Computed values

r2SCAN predicts that Zn<sub>2</sub>Mg<sub>2</sub>CsP<sub>3</sub> (No. 115) has a V/N of 23.1 Å3/atom.
PBE predicts that RhYTe (No. 62) has a V/N of 21.6 Å3/atom.
r2SCAN predicts that PtOsLuGd (No. 216) has a V/N of 19.9 Å3/atom.
r²SCAN+D4 gives ScAgSe<sub>2</sub> (No. 160) a V/N of 23.5 Å3/atom.